{"formula": "Ag₂SiAs", "sg": "No. 12", "xc": "a learned potential, on a structure that the potential relaxed and DFT didn't", "V_MLIP (MLIP-relaxed geometry, not DFT-relaxed) [Å^3/atom]": 18.49, "E_f (MLIP energy and geometry, not DFT-relaxed) [eV per atom]": 0.126, "MLIP energy above competing phases (MLIP-relaxed structure, no DFT relaxation) [meV atom⁻¹]": 175}
{"formula": "Cr₂SiBi", "sg": "No. 2", "xc": "r²SCAN+rVV10", "ΔEf [eV per atom]": -0.07}
{"formula": "NbCo₂Pt", "sg": "No. 139", "xc": "r2SCAN", "calculated density [g/cm3]": 12.16, "energy relative to the most stable decomposition products [meV atom⁻¹]": 119, "cohesive energy Ec [eV per atom]": 5.63, "density of states at the Fermi level [per eV per atom]": 0.53}
{"formula": "La₃MoO₆", "sg": "No. 2", "xc": "r2SCAN", "volume [Å^3/atom]": 17.1}
{"formula": "NiCoScF7", "sg": "Cc", "xc": "r²SCAN+U", "magnetic moment [Bohr magnetons per atom]": 0.00}
{"formula": "Ni₇Fe₂₂O₄₀", "sg": "No. 3", "xc": "r²SCAN+U", "magnetic moment [Bohr magnetons per atom]": 0.00}
{"formula": "BiSc₂O₅", "sg": "No. 9", "xc": "r²SCAN+rVV10", "volume [Å^3/atom]": 12.8}
{"formula": "FeMoO₃", "sg": "No. 194", "xc": "r²SCAN+U, by a search for non-collinear orders", "total magnetic moment allowing for noncollinear order [μB per formula unit]": 0.00}
{"formula": "GdIBr", "sg": "No. 186", "case": "transition: either", "xc": "HSE06 fit to orders", "T_ord^MFA (HSE06 total-energy mapping) [K]": 772, "HSE06 Weiss constant from a fit to ordered spin states [K]": 772, "magnon bandwidth from HSE06 energy mapping [meV]": 79}
{"formula": "NbVTe₃", "sg": "No. 156", "xc": "r²SCAN+rVV10", "volume [Å^3/atom]": 25.1}
{"formula": "K₈Ag₂MoS₈", "sg": "No. 5", "xc": "r2SCAN", "volume [Å^3/atom]": 32.2}
{"formula": "GdTaB₄", "sg": "No. 191", "xc": "r2SCAN", "calculated density [g/cm3]": 10.09, "energy relative to the most stable decomposition products [meV atom⁻¹]": -30, "cohesive energy Ec [eV per atom]": 6.87, "density of states at the Fermi level [per eV per atom]": 0.13}
{"formula": "Ni₂CoS₆", "sg": "No. 61", "xc": "r2SCAN", "G-modulus [GPa]": 70, "E-modulus [GPa]": 169}
{"formula": "FeZrO₄", "sg": "No. 13", "xc": "r²SCAN+U", "calculated density [g/cm3]": 5.57, "energy relative to the most stable decomposition products [meV atom⁻¹]": 116}
{"formula": "ScHf2TiFe4Sn4", "sg": "Pm", "case": "double counting: fixed, bands: r2scan, kelvin: 600", "xc": "r²SCAN+DMFT at 600 K with a fixed double counting", "relative DMFT spectral weight of the magnetic ions at the poorer gap edge (taken as 0 for no gap or a gap set by a wide band) [%]": 0.00}
{"formula": "VSi₃C₄", "sg": "No. 215", "xc": "r2SCAN", "ΔEf [eV per atom]": -0.05}